1. GaAl2As3 (space group I-4m2): r2SCAN lattice parameter a 4.014 Å, c-axis length 17.01 Å, ρ 4.223 g/cm3, mean distance to the closest neighbouring atom 2.455 Å, d_min(Ga–first shell) 2.459 Å, maximum first-shell bond length around gallium 2.459 Å
2. Hf8Ag2CuNi (space group I4/mmm): vdW-DF-cx volume per atom 18.9 A^3/atom
3. MgGeN2 (space group P3m1), under uniaxial strain of -2% in the [0001] direction: PET-MAD-S 1.6 (machine-learned potential) volume per atom 11.8 A^3/atom
4. La6IrO12 (space group R-3): PBEsol magnetization M 0.16 μ_B/atom